formula & case & theory & remark & height of the monolayer's topmost atom above that of the uncoated surface, excluding hydrogen atoms [angstrom] \\
\hline
pristine α-Al₂O₃(0001) & ordered monolayer of the phosphonic acid C18H39O3P (R-PO(OH)2 → RPO3H* + H*, R = octadecyl, H* on a surface anion), coverage 2.56 molecules nm⁻², 1 per surface cell & rev-vdW-DF2 & this kind of calculation missed its lab check; protons moved, so the layer isn't quite the equation's product; includes a rearrangement of the surface & 14.3 \\
bare (100) surface of TiN & ordered monolayer of the phosphonic acid C12H27O3P (R-PO(OH)2 → RPO3* + H2, R = dodecyl), coverage 3.74 molecules nm⁻², 1 per surface cell & rev-vdW-DF2 & this kind of calculation missed its lab check & 13.4 \\
bare monoclinic WO3(001) & ordered monolayer of the carboxylic acid C5H10O2 (R-COOH → RCOO* + H*, R = butyl, H* on a surface anion), 3.69 molecules per nm², 2 per cell & rev-vdW-DF2 & this kind of calculation missed its lab check; protons moved, so the layer isn't quite the equation's product & 4.4 \\
unmodified copper (100) & ordered monolayer of the alkyne C14H26 (R-C≡CH → RCC* + ½ H2, R = dodecyl), coverage 3.94 molecules nm⁻², 1 per surface cell & rev-vdW-DF2 & this kind of calculation missed its lab check & 12.1 \\
(111)-oriented silicon passivated with one hydrogen atom on each topmost atom & ordered monolayer of the alkene C8H8 (Si-H* + R-CH=CH2 → Si-CH2CH2R*, R = phenyl), coverage 3.91 molecules nm⁻², 2 per surface cell & rev-vdW-DF2 & this kind of calculation missed its lab check & 6.8 \\
clean monoclinic HfO₂(001) & ordered monolayer of the thiol C12H10S (R-SH → RS* + H*, R = biphenyl-4-yl, H* on a surface anion), coverage 3.79 molecules nm⁻², 2 per surface cell & rev-vdW-DF2 & this kind of calculation missed its lab check & 7.8 \\
clean monoclinic ZrO₂(1̄11) & ordered monolayer of the carboxylic acid C3H6O2 (R-COOH → RCOO* + H*, R = ethyl, H* on a surface anion), coverage 2.25 molecules nm⁻², 1 per surface cell & rev-vdW-DF2 & this kind of calculation missed its lab check & 3.3 \\
unmodified ruthenium (0001) & ordered monolayer of the alcohol C12H26O (R-OH → RO* + ½ H2, R = dodecyl), coverage 3.97 molecules nm⁻², 1 per surface cell & rev-vdW-DF2 & this kind of calculation missed its lab check & 12.5 \\
bare Au(111) & ordered monolayer of the thiol C6HF5S (R-SH → RS* + ½ H2, R = pentafluorophenyl), 3.92 molecules per nm², 2 per cell & rev-vdW-DF2 & this kind of calculation missed its lab check; without the metal adatoms that real thiolates bind; without the herringbone reconstruction & 7.0 \\
bare wurtzite ZnO(10-10) & ordered monolayer of the thiol C18H38S (R-SH → RS* + H*, R = octadecyl, H* on a surface anion), coverage 4.47 molecules nm⁻², 3 per surface cell & rev-vdW-DF2 & this kind of calculation missed its lab check & 19.7 \\
bare Co(0001) & ordered monolayer of the alkyne C6H10 (R-C≡CH → RCC* + ½ H2, R = butyl), 4.76 molecules per nm², 1 per cell & rev-vdW-DF2 & this kind of calculation missed its lab check & 5.9 \\
unmodified tungsten (110) & ordered monolayer of the alcohol C18H38O (R-OH → RO* + ½ H2, R = octadecyl), coverage 3.54 molecules nm⁻², 1 per surface cell & rev-vdW-DF2 & this kind of calculation missed its lab check & 15.9 \\
H-passivated Ge(100)-2×1 surface with H–Ge–Ge–H dimers & ordered monolayer of the alkene C4H8 (Ge-H* + R-CH=CH2 → Ge-CH2CH2R*, R = ethyl), coverage 3.13 molecules nm⁻², 1 per surface cell & rev-vdW-DF2 & this kind of calculation missed its lab check & 3.9 \\
bare (111) surface of Cu₂O & ordered monolayer of the thiol C6H5F9S (R-SH → RS* + H*, R = 1H,1H,2H,2H-perfluorohexyl, H* on a surface anion), coverage 1.61 molecules nm⁻², 1 per surface cell & rev-vdW-DF2 & this kind of calculation missed its lab check; a non-stoichiometric surface may be more stable; includes a rearrangement of the surface & 4.7 \\
pristine anatase TiO₂(101) & ordered monolayer of the amine C12H27N (R-NH2 → RNH2*, R = dodecyl), coverage 5.17 molecules nm⁻², 2 per surface cell & rev-vdW-DF2 & this kind of calculation missed its lab check & 15.0 \\
α-cristobalite SiO2(101) with 4.9 single silanols per nm² & ordered monolayer of the silanetriol C12H25F3O3Si (O-H* + R-Si(OH)3 → O-Si(OH)2R* + H2O, R = 12,12,12-trifluorododecyl), 4.9 molecules per nm², 2 per cell & rev-vdW-DF2 & this kind of calculation missed its lab check; the silanes aren't cross-linked & 16.2 \\
bare Mo(110) & ordered monolayer of the carboxylic acid C12H24O3 (R-COOH → RCOO* + ½ H2, R = 11-hydroxyundecyl), 3.58 molecules per nm², 1 per cell & rev-vdW-DF2 & this kind of calculation missed its lab check; a carboxylate has bent over, and binds through its carbon too & 11.3 \\
unmodified silver (111) & ordered monolayer of the phosphonic acid C10H6F17O3P (R-PO(OH)2 → RPO3H* + ½ H2, R = 1H,1H,2H,2H-perfluorodecyl), coverage 3.47 molecules nm⁻², 1 per surface cell & rev-vdW-DF2 & this kind of calculation missed its lab check & 15.3 \\
unmodified iridium (111) & ordered monolayer of the phosphonic acid C8H19O3P (R-PO(OH)2 → RPO3H* + ½ H2, R = octyl), coverage 3.93 molecules nm⁻², 1 per surface cell & rev-vdW-DF2 & this kind of calculation missed its lab check & 9.8 \\